Simulation summary

1. am-HfO₂ with a surface OH concentration of 6.7 per nm², C atom (bonded to 2 H, N and C; one of 3 alike) of intact adsorbed NEt3, surface coverage 0.84 nm⁻²: HSE06 ΔSCF on r2SCAN+rVV10 geometries (remark: not checked against measurements; one small patch, and a learned potential made the glass) core-level C 1s binding-energy shift (relative to C bonded to 2 H, N and C in gaseous NEt3) -0.97 eV
2. reaction MoCp(CO)* → Mo(CO)* + (Cp)* on Mo(110): harmonic transition-state theory on RPBE//rev-vdW-DF2 (remark: close to its periodic image, so may depend on the cell's size) log10 of the forward rate constant in s⁻¹ (200 °C) 2.4, log10 of the forward rate constant in s⁻¹ (300 °C) 4.2, log10 of the forward rate constant in s⁻¹ (400 °C) 5.5
3. O(2×2)/Ru(0001) surface with hcp-site O at 1/4 ML coverage, Cl atom (bonded to 3 Ru of the surface) of reacted SnCl4 (split into Cl3Sn (on O and Ru) and Cl (on Ru)), surface coverage 0.99 nm⁻²: RPBE ΔSCF on r2SCAN+rVV10 geometries (remark: not checked against measurements; other products may be lower) core-level Cl 2p3/2 binding-energy shift (relative to Cl bonded to Sn in gaseous SnCl4, after adding the adsorbate-free surface's work function) -2.60 eV
4. gaseous diisopropylzinc (Zn(iPr)2), Zn atom (bonded to 2 C), isolated molecular species: HSE06 ΔSCF on r2SCAN+rVV10 geometries (remark: its lab check passed, but lacked some of these elements) core-level Zn 2p3/2 binding-energy shift (relative to Zn bonded to 2 C in gaseous ZnMe2) -0.45 eV
5. amorphous Al₂O₃ film surface with an areal OH density of 7.2/nm², reaction O-H* + HfCp(OMe)3 → O-Hf(OMe)3* + CpH (HfCp(OMe)3 = (cyclopentadienyl)trimethoxohafnium), A = 1.11 nm², P = 10 Pa: transition-state theory on ωB97M-V//r2SCAN+rVV10 (remark: r2SCAN+rVV10 missed its lab check on sticking probabilities; a higher saddle may lie on the way; a lower path may exist; crowded by its periodic images; one patch of a glass that a learned potential made; other bonds change too; the slab has a lower form; with estimated vibrations) log10 of the rate constant of the reaction from the adsorbed state in s⁻¹ (250 °C) 1.1
6. pristine surface of amorphous InGaZnO₄, C atom (in CH3; bonded to 3 H, and to 2 Zn of the surface) of the adsorbed product of the step AlMe2* → AlMe* + Me* (earlier: AlMe3 monomer dissociates at its bond to Me), surface coverage 0.86 nm⁻²: r2SCAN on r2SCAN+rVV10 geometries (remark: one small patch, and a learned potential made the glass; the product may have lower forms) Bader charge of C (ground state) -0.56 e, Bader charge of C (with the core hole, counting its charge) -1.26 e, adsorbate's gain of Bader electrons with the core hole (which overstates the charge transfer) 0.37
7. amorphous phase of In-Ga-Zn-O with 5:1:6 cation stoichiometry, In atom (bonded to 5 O; 2.71 Å from the defect) at an O vacancy (charge 0; the missing O was bonded to 1 In, 1 Ga and 1 Zn; nearest metals Zn at 1.5 Å, Ga at 1.7 Å, In at 2.7 Å, Zn at 3.2 Å and Zn at 3.4 Å): DFT-r2SCAN (remark: not checked against measurements; a learned potential made the glass; it may ionize in a larger cell; with the core hole its sign may differ) initial-state In 1s binding-energy shift (relative to its element's mean in the defect-free film) 0.28 eV, initial-state In 1s binding-energy shift (relative to the same atom without the defect) -0.07 eV
8. amorphous SiO₂ after drying, with 1.4 free OH/nm² and exposed, strained Si centers, Si atom (bonded to 3 H and N; one of 3 alike) of intact adsorbed trisilylamine, surface coverage 0.69 nm⁻²: HSE06 ΔSCF on r2SCAN+rVV10 geometries (remark: not checked against measurements; one small patch, and a learned potential made the glass; the surface is metastable, as it has a lower form; at best metastable, as a reacted form is lower) core-level Si 2p3/2 binding-energy shift (relative to Si bonded to 3 H and N in gaseous SiH3(NSi2H6)) 0.68 eV
9. reaction Mo(N(CH3)2)(NH2)* → Mo(HN(CH3)2)(NH)* on Mo/N-terminated β-Mo2N(001): rev-vdW-DF2 N-H distance in the transition state (breaking bond) 1.30 Å, N-H distance in the transition state (forming bond) 1.35 Å, magnitude of the transition state's imaginary frequency (rigid slab) 1519 cm-1, net Bader charge on the adsorbate in the transition state -0.20 e, zero-point correction to the forward barrier -0.15 eV
10. pristine TiN (100) facet, O atom (bonded to H and C, and to Ti of the surface; donating an H bond to N) of intact adsorbed iPrOH, surface coverage 0.86 nm⁻²: RPBE ΔSCF on r2SCAN+rVV10 geometries (remark: not checked against measurements; the hole is probably overscreened in this small cell) core-level O 1s binding-energy shift (relative to O bonded to H and C in gaseous iPrOH, after adding the adsorbate-free surface's work function) -1.74 eV
11. perovskite PbTiO3, (001) film at +3% biaxial strain, space group Pmc21, pseudocubic axes a ≤ b, single domain at 0 K and fixed strain: r2SCAN+rVV10 with PBEsol's Born charges and ε∞ (remark: this method missed its lab check; functionals give different space groups; the cell is polar, so this may be a frozen ferroelectric's response) lowest principal static permittivity 27.4, middle principal static permittivity 90.6, highest principal static permittivity 190
12. anatase TiO2 with 4 Y for Ti and 2 O vacancies in 8 formula units, lowest arrangement found, stress-free, space group C2/c, the ideal anatase cell's axes a ≤ b: DFT (LDA) (remark: the same calculation in r2SCAN+rVV10 missed its lab check; the anatase cell is probably only metastable; the anatase cell is partly reconstructed) soft-mode frequency along a 157 cm-1, soft-mode frequency along b 112 cm-1, soft-mode frequency along c 116 cm-1, soft-mode share of the ionic permittivity along a 0.10, soft-mode share of the ionic permittivity along b 0.16, soft-mode share of the ionic permittivity along c 0.33
13. AlHMe2 adsorbed on bare cubic TaN(100), distorted, intact molecule, surface coverage 0.65 nm^-2: r2SCAN+rVV10 (remark: the thin slab distorts; the surface is metastable, as it has a lower form) net Bader charge on the adsorbate 0.18 e, work function change on adsorption -0.04 eV
14. pristine MgO (100) facet, O atom (bonded to H and C, and to Mg of the surface; donating an H bond to O) of intact adsorbed MeOH, surface coverage 0.71 nm⁻²: r2SCAN ΔSCF on r2SCAN+rVV10 geometries (remark: not checked against measurements) core-level O 1s binding-energy shift (relative to O bonded to H and C in gaseous MeOH) -1.63 eV, initial-state part of the O 1s shift (relative to O bonded to H and C in gaseous MeOH) 0.04 eV, final-state (screening) part of the O 1s shift (relative to O bonded to H and C in gaseous MeOH) -1.67 eV
15. reaction SiCH3* + H* → CH4* + Si* on Si-terminated C54-TiSi2(111): r2SCAN+rVV10//rev-vdW-DF2 (remark: not checked against measurements; the surface itself rearranges) reaction energy (each species adsorbed separately) 0.19 eV
16. c-In₂O₃, Rh replacing In, Wyckoff 8a site, 6-fold coordinated by O, mean neighbour distance 2.18 Å: r2SCAN with HSE06 band edges (remark: less sure for a partly filled d or f shell; the host's gap may be too narrow) transition level above valence band (+2/+1) 0.87 eV, transition level below conduction band (+2/+1) 1.74 eV, transition level above valence band (+1/0) 1.67 eV, transition level below conduction band (+1/0) 0.94 eV
17. beta-Si3N4 [P63/m], Sb on Si's site: DFT-r2SCAN distance from the Sb atom to its nearest neighbour, N (charge -1) 2.04 Å, displacement of the Sb atom from the lattice site (charge -1) 1.70 Å, distance from the Sb atom to its nearest neighbour, N (charge -2) 2.08 Å, displacement of the Sb atom from the lattice site (charge -2) 1.86 Å, distance from the Sb atom to its nearest neighbour, N (charge -3) 2.12 Å, displacement of the Sb atom from the lattice site (charge -3) 1.99 Å
18. reactant complex (RC) for the abstraction Al(C₂H₅)₃(g) + OH(g) → Al(C₂H₄)(C₂H₅)₂(g) + H₂O(g), total electron spin 1/2: r2SCAN-D4//ωB97X-D3(BJ) (remark: not checked against measurements) enthalpy at 298 K relative to the separated reactants -276.2 kJ/mol
19. a-SiOC (9 at.% C, H-free, Si₄₂C₁₀O₆₄ supercell), one CO2 molecule, deepest energy well in a single cell, centered 2.9 Å from the closest atom of the undisturbed matrix, with a closest contact of 2.90 Å between C and O: rev-vdW-DF2 on r2SCAN+rVV10 geometries (remark: not checked against measurements; the glass is a bond-switching model; for the intact gas, which may also react with the glass) solution energy (from the free gas, negative if bound) -0.49 eV
20. gas-phase protolysis WH2Cp2 + N2H4 → WH(NH2NH)Cp2 + H2: ωB97M-V//ωB97X-D3(BJ) (remark: this method missed its lab check on transition metals' reaction enthalpies) reaction enthalpy at 298 K 43.5 kJ/mol, Gibbs energy of reaction at 100 °C and 1 bar 57.9 kJ/mol, Gibbs energy of reaction at 200 °C and 1 bar 61.4 kJ/mol, Gibbs energy of reaction at 300 °C and 1 bar 64.6 kJ/mol, Gibbs energy of reaction at 400 °C and 1 bar 67.5 kJ/mol
21. the gas-phase ion-pair formation e⁻ + WO2Br2 → WOBr2⁺ + O⁻ + e⁻: CCSD(T)//ωB97X-D3(BJ) (remark: not checked against measurements; some of this molecule's thresholds have a large triples correction) thermochemical threshold energy at 0 K 14.15 eV
22. asymmetric 52.2° grain boundary (3 -4 0)/(2 -11 10) (Σ75) in L12 Al3Sc: LAK + Landauer transport (remark: the same calculation in r2SCAN missed its lab check on pure metals' clean boundaries) specific resistance 1.98 fΩ m², mean electron reflection probability (incident from the (3 -4 0) grain) 53.1 %, mean electron reflection probability (incident from the (2 -11 10) grain) 53.0 %, Landauer conductance per area 0.2683 ×10¹⁵ S/m²
23. Zn at the Σ11 STGB (boundary plane (113), tilt axis [11̄0]) in fcc Cu, Cu-site substitution, solute areal density 4.72 nm⁻²: DFT-r2SCAN shortest Zn-Cu distance 2.53 Å, Bader charge of the Zn solute 0.25 e, expansion normal to the boundary, relative to the clean one 0.08 Å